Formula, Space group, Functional, "Absorption cross section per particle volume (C_abs/V) for a small sphere immersed in water, 400 to 700 nm [μm²/μm³]", "Absorption cross section per particle volume (C_abs/V) for a small sphere immersed in water, 700 to 1350 nm [μm²/μm³]"
Zr5NbRh4, P4/mmm, r²SCAN, 17, 4.4
GaCo2MnN, P4/mmm, r²SCAN, 14, 6.4
IrMg3Sc3Ge2, P-62m, r²SCAN, 14, 5.6
InMgCa, P4/nmm, r²SCAN, 24, 5.2
Fe2IrPd, P4/mmm, r²SCAN, 8.6, 2.8
C36 TiCr2, P63/mmc, r²SCAN, 9.4, 2.4
GaIrNi2, P4/mmm, r²SCAN, 15, 4.5
SnPd2BaAs, P4/nmm, r²SCAN, 30, 6.9
Y3Rh7Si4, C2/m, r²SCAN, 15, 4.6
Y4TeSe2S, P2/m, r²SCAN, 38, 6.9
Al3ZnMg2, R-3m, r²SCAN, 5.5, 1.7
MoPt2, Cmcm, r²SCAN, 7.9, 3.3
GaCuRhMg, Pmmm, r²SCAN, 22, 6.3
BiTi4Sb, I4mm, r²SCAN, 15, 5.8
Zn2Au6Mg, P-3m1, r²SCAN, 23, 1.3
CoTaTi, Fmmm, r²SCAN, 12, 3.9